Simulation summary

With DFT-r2SCAN, we obtain for dangling bond on a silicon atom with two Si and one O nearest neighbors, in the vicinity of the interface of the Si(001)/SiO2/HfO2 stack (0.6 Å into the Si from interface 1, the upper (001) face of Si against SiO2, total charge +1, reaction: Si-H + H on an anion → bare Si + H2) (remark: one path at one site in one model; the same calculation in HSE06 missed its lab check) an E_a (forward) of 0.21 eV, a reverse energy barrier of 0.24 eV and a reaction energy ΔE_r (E_FS − E_IS) of -0.03 eV.

With ωB97M-V//ωB97X-D3(BJ), we obtain for the dissociation of an isolated TeOBr2 molecule into TeOBr and Br⁻ upon capture of a free electron (remark: not checked against measurements) a 0 K thermochemical limit for the reaction of -1.29 eV.

With optB88-vdW//rev-vdW-DF2, we obtain for the ε-TaN(10-11) surface reaction Ta(NH)F(ad) + H(ad) → Ta(NH)(ad) + HF(ad) (N termination) (remark: the same calculation in rev-vdW-DF2 missed its lab check; a reactant or product has no intact minimum) an activation energy E_a (reference: reactants adsorbed separately) of 3.83 eV.

With optB88-vdW//rev-vdW-DF2, we obtain for CH2NH2* ⟶ CH2NH* + H* at the Si-terminated (011) facet of PtSi (lattice constants b < a < c) (remark: not checked against measurements) a Δ_rE for separately adsorbed species of -0.48 eV.

With DFT-PBEsol, we obtain for P42/nmc tetragonal ZrO2, Ca on 3.12% of cation sites, compensating O vacancies on 1.56% of O sites (epitaxially strained to the (111) plane of the polar phase at -1% biaxial strain, in its own lowest-energy orientation, single Zr31CaO63 SQS) (remark: the same calculation in r2SCAN+rVV10 missed its lab check) a total energy difference with respect to the Pca2_1 ferroelectric film of 7.6 meV per formula unit.

Calculations on Cl on O's site next to interstitial H in monoclinic ZrO2 (space group P21/c) (charge +2, on the O site with 3 Zr at 2.05 to 2.16 Å) with DFT-r2SCAN (remark: such values missed their lab check) yield an initial-state O 1s core-level binding-energy shift relative to the perfect crystal (single atom 3.8 Å from the defect center, lower value of the 2 inequivalent sites at that distance) of 0.26 eV, an initial-state ΔE_B(O 1s) w.r.t. perfect crystal (one atom at r = 3.8 Å from defect center, higher-valued of 2 site types at this r) of 0.57 eV, a defect-induced change in the 1s binding energy of one oxygen atom 4.0 Å from the center of the defect (initial-state model, relative to the perfect crystal) of 0.39 eV, a defect-induced change in the 1s binding energy of one oxygen atom 4.1 Å from the center of the defect (initial-state model, relative to the perfect crystal) of 0.13 eV and a defect-induced change in the 1s binding energy of one oxygen atom 6.1 Å from the center of the defect (initial-state model, relative to the perfect crystal) of 0.59 eV.

Calculations on a C atom (bonded to 3 H and N; one of 8 alike) of intact adsorbed Zr(NMe2)4 on clean Rh(111) (coverage = 1.01/nm2) with r2SCAN ΔSCF on r2SCAN+rVV10 geometries (remark: not checked against measurements) yield a C 1s binding energy shift relative to C bonded to 3 H and N in gas-phase Zr(NMe2)4, with the work function of the adsorbate-free surface added of -0.29 eV, an initial-state part of the C 1s shift (relative to C bonded to 3 H and N in gaseous Zr(NMe2)4, after adding the adsorbate-free surface's work function) of 2.02 eV and a final-state (screening) part of the C 1s shift (relative to C bonded to 3 H and N in gaseous Zr(NMe2)4, after adding the adsorbate-free surface's work function) of -2.31 eV.

With scalar-relativistic LDA, we obtain for a pair of neutral Ca and Ba atoms in vacuum (energies in the center-of-mass system, collision at zero impact parameter, lowest state found) (remark: not checked against measurements; the basis may hold a barely bound electron too tightly) a classical turning point at 1000 eV of 0.608 Å.

Calculations on the reaction Al(acac)2* + Hacac(g) → Al(acac)3* + H* (on O) at a top Al atom (originally bonded to 3 O) on uncovered amorphous Al2O3 surface (surface unit cell of 1.11 nm²) with RPBE//r2SCAN+rVV10 (remark: not checked against measurements; a state may be metastable; crowded by its periodic images; one patch of a glass that a learned potential made) yield a reaction energy for uptake of the ligand of 0.40 eV.

Calculations on the gas-phase ligand exchange Ru(C2H5)Cp(CO)2 + SiCl4 → RuCpCl(CO)2 + SiCl3CH2CH3 with transition-state theory with Eckart tunneling on ωB97M-V//ωB97X-D3(BJ) (remark: not checked against measurements; part of the path wasn't followed, so the barrier may be higher) yield a log10 of the high-pressure-limit rate constant (cm³ molecule⁻¹ s⁻¹) at 100 °C of -34.5, a log10 of the high-pressure-limit rate constant (cm³ molecule⁻¹ s⁻¹) at 200 °C of -30.5, a log10 of the high-pressure-limit rate constant (cm³ molecule⁻¹ s⁻¹) at 300 °C of -27.9 and a log10 of the high-pressure-limit rate constant (cm³ molecule⁻¹ s⁻¹) at 400 °C of -26.0.

With ωB97M-V//r2SCAN+rVV10, we obtain for the reaction Al* + 3 F* + 2 H2(g) → Al vacancy + AlH2F(g) + 2 HF(g) at a top Al atom (originally bonded to 5 F) on amorphous form of AlF3 (surface unit cell of 1.39 nm²) (remark: r2SCAN+rVV10 missed its lab check on which materials etch; one site of one small amorphous model) an overall reaction energy, normalised to the number of atoms removed of 7.46 eV.

Calculations on the band of the N-H stretch of weakly hydrogen-bonded NH bonded to Mo and Si (one mode per cell) at the reacting site after the step N-H* + MoO2Cl2 → N-MoO2Cl* + HCl on NH2/H-terminated Si(100)-(2×1) (one of each per dimer, all NH2 on the same side of the dimer row) (1.2 nm² supercell) with DFT-PBEsol (remark: the product may have lower forms) yield an average bond length for the stretching mode of 1.062 Å.